First-principles data

With r2SCAN meta-GGA, we obtain for Ag2F2HgS (Cmcm, No. 63) an energy offset between the first and second valence bands of 0.29 eV.
With r2SCAN+rVV10, we obtain for BrCl4I3K8 (R-3m, No. 166) a formation energy from the elements of -2.01 eV atom⁻¹.
Calculations on MnSe10Ti5 (P-1, No. 2) with r2SCAN meta-GGA yield a maximum integrated spin magnetization within an atomic sphere of 4.18 μB.
With r2SCAN+rVV10, we obtain for Ba6NPSb2 (P2_1/c, No. 14) a number of 5p electrons per barium atom in filled states of 6.0, a band center ε_5p − E_VBM of occupied Ba states of -13.38 eV, a number of 5s electrons per antimony atom in filled states of 1.8, a band center ε_5s − E_VBM of occupied Sb states of -8.05 eV, a number of 5p electrons per antimony atom in filled states of 4.8 and a band center ε_5p − E_VBM of occupied Sb states of -1.25 eV.
With r2SCAN+rVV10, we obtain for HgI4NaRb (P2_1/m, No. 11) a ⟨V_Bader⟩(Rb) of 30.6 Å³, a ⟨V_Bader⟩(Na) of 11.3 Å³, a ⟨V_Bader⟩(Hg) of 26.6 Å³ and a ⟨V_Bader⟩(I) of 53.8 Å³.
Calculations on Cs2CuF6 (I4/mmm, No. 139) with r2SCAN shifted to the HSE06 gap yield a theoretical absorption edge offset above E_g of 0.09 eV, an E_onset (direct absorption, α = 10/μm) of 3.56 eV, an absorption coefficient at 589 nm from direct transitions of 1.6 per μm and an ideal solar cell efficiency η (thickness L = 0.5 μm, direct absorption) of 8.1 %.
Calculations on InLa3Pt8 (R3m, No. 160) with r2SCAN meta-GGA yield an elastic stiffness constant C11 of 212 GPa, an elastic stiffness constant C12 of 116 GPa, an elastic stiffness constant C13 of 96.2 GPa, an elastic stiffness constant C33 of 246 GPa, an elastic stiffness constant C44 of 40.7 GPa and an elastic stiffness constant C14 of 0.0 GPa.
Calculations on the 119Sn Mössbauer effect in F8Sn3 (P2_1/c, No. 14) with r2SCAN+rVV10 yield a mean isomer shift δ with respect to CaSnO3 or SnO2 of 2.47 mm/s.